First-principles data

* ZnHf2Zr3Ta2O16 (space group P1): HSE06 bulk modulus K at the HSE06 level 209 GPa, HSE06 shear modulus G 107 GPa, HSE06 Young's modulus 275 GPa